Computed values

La3CuGeSe7 [P63], Al on Ge's site by r2SCAN+rVV10 with HSE06 band edges → transition level above valence band (0/-1) 0.05 eV, transition level below conduction band (0/-1) 2.09 eV
Sc6VO12 (0001) surface [R-3], terminated by 3 O over 3 O and 3 Sc by r2SCAN → tensile surface stress averaged over directions 2.8 N/m
hexagonal Fe3Ge (10-10) surface, terminated by FeGe over 2 Fe by r2SCAN → outer atoms move out from slab middle (Fe) -0.17 Å, outer atoms move out from slab middle (Ge) 0.03 Å
Ca2Cu2Al3 (20-1) surface [C2/m], terminated by a half-occupied layer of Ca over Al by r2SCAN → tensile surface stress averaged over directions 1.0 N/m
zircon-type hafnium silicate, complex of antisite Si on the Hf sublattice and a Hf vacancy defect by PBE0 (remark: Si_Hf–v_Hf(-4) may not be converged) → metastable transition level above valence band (-3/-4) 2.26 eV
BaAl2O4 [P6322], O vacancy, site 2c at 1/3 2/3 0.25, in the growth that favours it most by r2SCAN with HSE06 band edges (remark: further charges may be stable; The perfect crystal gains by a distortion that a defect or a carrier set off in another calculation, so it is probably unstable at 0 K, and these numbers are for the undistorted form) → formation energy with Fermi level at valence band top (charge +2) -5.11 eV, formation energy with Fermi level at valence band top (charge +1) -2.39 eV, formation energy with Fermi level at valence band top (charge 0) 0.86 eV
Co0.25Zn0.75PtF6 [R-3], random alloy by r2SCAN+U → formation energy -1.95 eV per atom
ordered LiTa0.5Nb0.5O3 [R3], neutral Li vacancy defect, Wyckoff 3a, (x, y, z) = (0, 0, 0), Li-rich chemical potentials by r2SCAN → unrelaxed formation energy 5.89 eV, change of net moment 0.9 μB